Computed values

## intralayer Pd interstitial in free-standing monolayer 2H-MoS$_{2}$
r2SCAN+rVV10 + SOC results
remark: the same atoms are lower as another defect; such values missed their lab check
ε(2+/+) − E$_{v}$: -0.37 eV
E$_{c}$ − ε(2+/+): 2.10 eV
ε(+2/+1) vs. vacuum: -6.49 eV
ε(+/0) − E$_{v}$: 0.58 eV
donor ionization energy (+/0): 1.15 eV
ε(+1/0) vs. vacuum: -5.54 eV

## diamond (carbon), Ag interstitial
r2SCAN with HSE06 band edges results
remark: a lower state may be missing; not converged with the cell's size; less sure for a partly filled d or f shell; the host's gap may be too narrow
ε(+/0) − E$_{v}$: 2.15 eV
donor ionization energy (+/0): 3.15 eV
acceptor ionization energy (0/-): 3.62 eV
E$_{c}$ − ε(0/-): 1.68 eV

## HfSiO4 (I41/amd), P on Hf's site
HSE06 results
remark: a charge may not be stable; the host's gap may be too narrow; this method missed its lab check
ε(-/2-) − E$_{v}$: 6.27 eV
E$_{c}$ − ε(-/2-): 0.95 eV
ε(2-/3-) − E$_{v}$: 6.40 eV
E$_{c}$ − ε(2-/3-): 0.81 eV

## Dy2O3 (Ia-3), C on Dy's site, on the 24d site with 6 O neighbours at a mean 2.28 Å
G0W0 from r2SCAN + r2SCAN relaxation energies results
remark: the host's gap may be too narrow; not converged with the cell's size; not checked against measurements; 4f levels left out
ε(+/-) − E$_{v}$: 3.73 eV

## yttrium aluminum garnet (Y$_{3}$Al$_{5}$O$_{12}$), substitutional Ta impurity at the Y site
HSE06 results
remark: spin-orbit coupling matters here, and is left out; less sure for a partly filled d or f shell; the host's gap may be too narrow
ε(2+/+) − E$_{v}$: 3.53 eV
E$_{c}$ − ε(2+/+): 2.76 eV
ε(+/0) − E$_{v}$: 5.00 eV
donor ionization energy (+/0): 1.29 eV

## single Cl-for-S substitution in a freestanding 2H-WS$_{2}$ monolayer strained in plane to ε$_{xx}$ = ε$_{yy}$ = +2%
dielectric-dependent range-separated hybrid r2SCAN results
remark: depends on the cell's size; such values missed their lab check
ε(+/0) − E$_{v}$: 1.54 eV
donor ionization energy (+/0): 0.88 eV
ε(+1/0) vs. vacuum: -4.78 eV

## ferroelectric LiNbO3 (R3c), interstitial H
DD-RSH-CAM results
remark: a lower state may be missing; not checked against measurements
ε(+/0) − E$_{v}$: 5.13 eV
donor ionization energy (+/0): 1.16 eV

## Ni_Pd substitutional impurity in unsupported 2D penta-PdS$_{2}$
dielectric-dependent range-separated hybrid r2SCAN results
remark: such values missed their lab check
acceptor ionization energy (0/-): 2.65 eV
E$_{c}$ − ε(0/-): 0.11 eV
ε(0/-1) vs. vacuum: -3.88 eV